Formula  Case  Method  Conduction band minimum below the vacuum level [eV]  lab value
α-tin monosulfide (110) surface  3.8-Å-thick slab  LDA  4.55  SnS (Pnma): electron affinity 3.65 eV (single crystal, 300 K, XPS and IPES)